First-principles data

TaSrO2Se in P4/mmm by revPBE => mean density of states in a window of roughly ±0.2 eV centred on EF 0.302 states/eV per atom
Pt2MoNb in Pmm2 by r2SCAN+SOC => mean density of states in a window of roughly ±0.2 eV centred on EF 0.489 states/eV per atom, mean magnitude of the group velocity on the Fermi surface 5.260 10⁵ m/s
nickel monoaluminide (NiAl) in R-3m, under uniaxial strain of -0.8% in the [1-100] direction by GGA-PBE => mean density of states in a window of roughly ±0.2 eV centred on EF 0.400 states/eV per atom, mean magnitude of the group velocity on the Fermi surface 6.296 10⁵ m/s
AgSbCl4 in P-1 by vdW-DF-C09 => mean density of states in a window of roughly ±0.2 eV centred on EF 0.665 states/eV per atom